We ran PBEsol on O at the bcc W Σ5 (210)[001] symmetric tilt GB (one solute atom per 0.90 nm²) (remark: the same calculation in r2SCAN missed its lab check) and found that its segregation energy from an interstitial site in bulk W (negative if bound) (most stable site) is -3.22 eV.